{"compound": "Ru6Mo", "space_group": "C2/m", "method": "optB86b-vdW", "electronic density of states near the Fermi level (within about 0.2 eV) [states/eV per atom]": 1.094}
{"compound": "TaRhAu", "space_group": "I4mm", "system": "-1.2% biaxial strain in the (001) plane", "method": "r2SCAN", "electronic density of states near the Fermi level (within about 0.2 eV) [states/eV per atom]": 0.527, "average Fermi velocity [10⁵ m/s]": 4.027, "energy difference ΔE with respect to the unstrained lattice [meV atom⁻¹]": 5.686, "average in-plane stress (tensile positive) [GPa]": -4.622}
{"compound": "Al4Pd5Y", "space_group": "P4/mmm", "method": "rev-vdW-DF2", "remark": "doubtful", "electronic density of states near the Fermi level (within about 0.2 eV) [states/eV per atom]": 0.393}
{"compound": "β-ZnNi", "space_group": "Pm-3m", "method": "LDA", "electronic density of states near the Fermi level (within about 0.2 eV) [states/eV per atom]": 0.558, "average Fermi velocity [10⁵ m/s]": 4.946}
{"compound": "Ru3As", "space_group": "Pm-3n", "method": "PBEsol", "electronic density of states near the Fermi level (within about 0.2 eV) [states/eV per atom]": 1.664}
{"compound": "CoZrSi3", "space_group": "Cmmm", "method": "HSE03", "electronic density of states near the Fermi level (within about 0.2 eV) [states/eV per atom]": 0.244}
{"compound": "Ni2Ir7", "space_group": "P-31m", "method": "HISS", "electronic density of states near the Fermi level (within about 0.2 eV) [states/eV per atom]": 0.711}
{"compound": "TiMo3W2PtAl", "space_group": "Pm", "method": "rMS-RPBEl", "electronic density of states near the Fermi level (within about 0.2 eV) [states/eV per atom]": 0.987}
{"compound": "δ-TaN", "system": "under 5 GPa", "method": "optB88-vdW", "electronic density of states near the Fermi level (within about 0.2 eV) [states/eV per atom]": 0.419, "average Fermi velocity [10⁵ m/s]": 9.746}
{"compound": "PtPdTa6", "space_group": "Pm-3", "method": "r2SCAN", "electronic density of states near the Fermi level (within about 0.2 eV) [states/eV per atom]": 1.006}
{"compound": "HfNi4Si3", "space_group": "Cmm2", "method": "OFR2", "electronic density of states near the Fermi level (within about 0.2 eV) [states/eV per atom]": 0.453}
{"compound": "SnHg3Se2Te2", "space_group": "P4/mmm", "method": "LAK", "electronic density of states near the Fermi level (within about 0.2 eV) [states/eV per atom]": 0.345}
{"compound": "In3Se", "space_group": "I4/mmm", "method": "MS1", "electronic density of states near the Fermi level (within about 0.2 eV) [states/eV per atom]": 0.326}
{"compound": "Al3Cu3Ru", "space_group": "R3m", "method": "r2SCAN+rVV10", "electronic density of states near the Fermi level (within about 0.2 eV) [states/eV per atom]": 0.508}
{"compound": "SnY2C", "space_group": "P63/mmc", "method": "HSE06", "electronic density of states near the Fermi level (within about 0.2 eV) [states/eV per atom]": 0.271, "GH [GPa]": 58.72, "isotropic Young's modulus in the Voigt–Reuss–Hill (VRH) scheme [GPa]": 143.1, "second-order elastic constant C11 [GPa]": 164.7, "second-order elastic constant C12 [GPa]": 49.12, "second-order elastic constant C13 [GPa]": 38.35}
{"compound": "Pb3Ge6C", "space_group": "R3m", "method": "r2SCAN", "electronic density of states near the Fermi level (within about 0.2 eV) [states/eV per atom]": 0.386}